Computed values

[r²SCAN] Ti3CN2(010) surface [Cmcm], 12.7 Å thick film: surface energy per unit area = 1.66 J m-2
[PBEsol+SOC] UNi2As2(100) surface [P4/nmm], 4.1 Å thick film (remark: doubtful): surface energy per unit area = 1.05 J m-2
[PBEsol] Ru3Ir2NiAl2(110) surface [P4/mmm], 9.6 Å thick film: surface energy per unit area = 2.82 J m-2
[r²SCAN] LaRhPdP2(100) surface [P4/nmm], 6.3 Å thick film: surface energy per unit area = 1.26 J m-2
[HISS] Ta4FeCo [I422], (100) surface, 9.0 Å film (remark: doubtful: it includes the strain energy of another functional's geometry): surface energy per unit area = 3.22 J m-2
[PET-MAD-S 1.6 (machine-learned potential)] Y3PtPd2Sn3(10-10) surface [P-62m], 12.9 Å thick film: surface energy per unit area = 1.32 J m-2
[r2SCAN+SOC] In2Ga2AlAs5 [I-4m2], (100) surface, 6.2 Å film (remark: doubtful: it includes the strain energy of another functional's geometry): surface energy per unit area = 0.72 J m-2
[HSE06] CuBSe2(010) surface [Pna2_1], 7.3 Å thick film: surface energy per unit area = 0.20 J m-2
[SevenNet-0 (machine-learned potential)] alpha-digallium tetrabromide(001) surface, 5.0 Å thick film: surface energy per unit area = 0.00 J m-2
[HISS] V3Rh2 [I4/mmm], (101) surface, 8.6 Å film (remark: doubtful: it includes the strain energy of another functional's geometry): surface energy per unit area = 2.80 J m-2
[r2SCAN+SOC] NbRh3(111) surface [Pm-3m], 4.4 Å thick film: surface energy per unit area = 2.39 J m-2
[r²SCAN] LaY4P5 [Immm], (100) surface, 8.0 Å film: surface energy per unit area = 1.46 J m-2
[HSEsol] calcium zinc oxysulfide(11-20) surface [P6_3mc], 7.5 Å thick film (remark: doubtful: it includes the strain energy of another functional's geometry): surface energy per unit area = 0.80 J m-2
[MS-B86bl] FePd3Cu(110) surface [Cmcm], 7.6 Å thick film (remark: doubtful: it includes the strain energy of another functional's geometry): surface energy per unit area = 1.86 J m-2
[PET-OMat-S (machine-learned potential)] niobium diarsenide(100) surface [C2/m], 12.2 Å thick film: surface energy per unit area = 1.15 J m-2
[PBEsol] Ag2SnSe3(010) surface [Fdd2], 6.4 Å thick film: surface energy per unit area = 0.33 J m-2
[MACE-MPA-0 (machine-learned potential)] Y3CoTe(110) surface [P2_1/m], 13.8 Å thick film: surface energy per unit area = 0.92 J m-2
[HSE06] Ir8Rh2Co(100) surface [C2/m], 13.2 Å thick film (remark: doubtful: it includes the strain energy of another functional's geometry): surface energy per unit area = 3.08 J m-2
[PBEsol] RuCoSi2 [P21], (100) surface, 9.1 Å film: surface energy per unit area = 2.69 J m-2
[PBEsol] CoCu2Al3(11-20) surface [P3m1], 5.4 Å thick film: surface energy per unit area = 1.61 J m-2
[SevenNet-l3i5 (machine-learned potential)] YPt2Al(11-20) surface [R-3m], 8.7 Å thick film: surface energy per unit area = 1.16 J m-2
[PBEsol] MnAl2Ge(001) surface [Cmcm], 3.9 Å thick film: surface energy per unit area = 1.80 J m-2
[PBEsol] MgYPt2 [Fm-3m], (110) surface, 7.0 Å film: surface energy per unit area = 1.16 J m-2
[PBEsol+D3] Rb2CdF4(001) surface [I4/mmm], 6.9 Å thick film: surface energy per unit area = 0.34 J m-2